Simulation summary

Calculations on a single substitutional Rh impurity in the surface plane of Mo(110) with rev-vdW-DF2 yield a height of Rh relative to the top atomic plane of the clean surface of -0.07 Å, an off-site displacement of Rh of 0.07 Å, a Rh–Mo NN distance of 2.64 Å, a Bader net atomic charge Q(Rh) of -0.83 e and a maximum atomic displacement d_max in the host of 0.07 Å.

With rev-vdW-DF2, we obtain for one Rh atom filling a single Sc vacancy 2.6 Å beneath the Al/Sc-terminated (111) facet of Al3Sc a height of Rh relative to the top atomic plane of the clean surface of -2.94 Å, an off-site displacement of Rh of 0.45 Å, a Rh–Al NN distance of 2.51 Å, a Bader net atomic charge Q(Rh) of -2.24 e and a maximum atomic displacement d_max in the host of 0.22 Å.

Calculations on Rh in place of one Mo atom 1.1 Å below the Si-terminated tetragonal MoSi2(112) surface with rev-vdW-DF2 yield a height of Rh relative to the top atomic plane of the clean surface of -1.34 Å, an off-site displacement of Rh of 0.19 Å, a Rh–Si NN distance of 2.46 Å, a Bader net atomic charge Q(Rh) of -0.89 e and a maximum atomic displacement d_max in the host of 0.30 Å.

With rev-vdW-DF2, we obtain for a substitutional Rh impurity at a lattice site 2.2 Å beneath the (111) surface of Ir a height of Rh relative to the top atomic plane of the clean surface of -2.19 Å, an off-site displacement of Rh of 0.01 Å, a Rh–Ir NN distance of 2.70 Å, a Bader net atomic charge Q(Rh) of 0.15 e and a maximum atomic displacement d_max in the host of 0.01 Å.